1. CsY2CuTe2Se2 [P3m1], V_{Te}⁰ defect: r2SCAN+rVV10 net magnetic moment of the vacancy supercell relative to the pristine supercell 0.99 μ_B
2. Ba2PbTiO6 [Fm-3m], V_{O}⁰ defect: r2SCAN net magnetic moment of the vacancy supercell relative to the pristine supercell 0.00 μ_B
3. UTaC2 [P63/mmc], V_{C}⁰ defect: r2SCAN net magnetic moment of the vacancy supercell relative to the pristine supercell 1.43 μ_B
4. BiSbSe3 [R3m], V_{Sb}⁰ defect: r2SCAN+rVV10 net magnetic moment of the vacancy supercell relative to the pristine supercell 0.00 μ_B
5. Pm8Al3N6 [P2/m], neutral Al vacancy: r2SCAN (remark: 4f moments left out) net magnetic moment of the vacancy supercell relative to the pristine supercell 0.00 μ_B
6. Ba10CuB5N12 [P42/mnm], neutral Ba vacancy: r2SCAN (remark: unsure) net magnetic moment of the vacancy supercell relative to the pristine supercell 0.00 μ_B
7. YbY2HfSe6 [R3], neutral Se vacancy: r2SCAN net magnetic moment of the vacancy supercell relative to the pristine supercell 0.00 μ_B
8. Mg2PdTe2 [I-42d], V_{Mg}⁰ defect: r2SCAN+rVV10 net magnetic moment of the vacancy supercell relative to the pristine supercell 0.00 μ_B
9. KB3CN2 [Amm2], V_{N}⁰ defect: r2SCAN (remark: unsure) net magnetic moment of the vacancy supercell relative to the pristine supercell 0.00 μ_B
10. Cs2HfW2TeO12 [C2/m], V_{O}⁰ defect: HSE06 net magnetic moment of the vacancy supercell relative to the pristine supercell 0.00 μ_B
11. CuAlSi2As4 [Pmn21], V_{Cu}⁰ defect: r2SCAN net magnetic moment of the vacancy supercell relative to the pristine supercell 0.00 μ_B
12. Sc3Hf2N5 [R-3m], V_{N}⁰ defect: r2SCAN net magnetic moment of the vacancy supercell relative to the pristine supercell 0.00 μ_B
13. Li7BiS2 [C2/m], V_{S}⁰ defect: r2SCAN+rVV10 net magnetic moment of the vacancy supercell relative to the pristine supercell 0.00 μ_B
14. Mn2Sc3AlO8 [P213], V_{O}⁰ defect: r2SCAN+U net magnetic moment of the vacancy supercell relative to the pristine supercell 0.00 μ_B
15. CaNd3Ru4O12 [Pm], V_{O}⁰ defect: r2SCAN (remark: 4f moments left out) net magnetic moment of the vacancy supercell relative to the pristine supercell 0.00 μ_B
16. Pt2GaSe6 [C2/m], V_{Se}⁰ defect: r2SCAN+D4 net magnetic moment of the vacancy supercell relative to the pristine supercell 0.00 μ_B
17. PtTh2N2 [P-3m1], V_{N}⁰ defect: r2SCAN net magnetic moment of the vacancy supercell relative to the pristine supercell 0.00 μ_B
18. Na4CaPbIn2SeS7 [Pm], V_{In}⁰ defect: r2SCAN net magnetic moment of the vacancy supercell relative to the pristine supercell 0.00 μ_B
19. La2RuVO6 [P21/c], Vac_{O}⁰ defect: r2SCAN net magnetic moment of the vacancy supercell relative to the pristine supercell 0.00 μ_B
20. Y8AlSi2O16(AsO4) [P1], V_{O}⁰ defect: r2SCAN net magnetic moment of the vacancy supercell relative to the pristine supercell 0.00 μ_B
21. ZnAl2O4 spinel, V_{O}⁰ defect: r2SCAN net magnetic moment of the vacancy supercell relative to the pristine supercell 0.00 μ_B
22. Bi3PdGe2O11 [Pnnn], V_{O}⁰ defect: r2SCAN net magnetic moment of the vacancy supercell relative to the pristine supercell 1.41 μ_B
23. CuCd2InSe4 [Cm], V_{Se}⁰ defect: r2SCAN+rVV10 net magnetic moment of the vacancy supercell relative to the pristine supercell 0.00 μ_B
24. Sr5Bi2Te2 [Cmcm], V_{Te}⁰ defect: r2SCAN+rVV10 net magnetic moment of the vacancy supercell relative to the pristine supercell 0.00 μ_B
25. Zn15SiSe6S10 [R3m], neutral Zn vacancy: r2SCAN+rVV10 net magnetic moment of the vacancy supercell relative to the pristine supercell 0.00 μ_B
26. ordered AlSb0.25As0.75 [P63mc], V_{Al}⁰ defect: r2SCAN+rVV10 net magnetic moment of the vacancy supercell relative to the pristine supercell 0.00 μ_B
27. Ruddlesden–Popper Sr3Ru2O7 [Ccce], V_{O}⁰ defect: r2SCAN net magnetic moment of the vacancy supercell relative to the pristine supercell 0.00 μ_B
28. AgIn3Te2Se3 [P1], V_{Ag}⁰ defect: r2SCAN+rVV10 net magnetic moment of the vacancy supercell relative to the pristine supercell 0.74 μ_B
29. ZnTa2O6 [P-31m], V_{O}⁰ defect: r2SCAN net magnetic moment of the vacancy supercell relative to the pristine supercell 0.00 μ_B
30. Hg5Cd5Te2S8 [P21], neutral Cd vacancy: r2SCAN+rVV10 net magnetic moment of the vacancy supercell relative to the pristine supercell 0.00 μ_B
31. Ca6HgSn2Te9 [P-31m], V_{Ca}⁰ defect: r2SCAN net magnetic moment of the vacancy supercell relative to the pristine supercell 0.00 μ_B
32. ZnSiSe2 [Pnma], V_{Zn}⁰ defect: r2SCAN+rVV10 net magnetic moment of the vacancy supercell relative to the pristine supercell 0.00 μ_B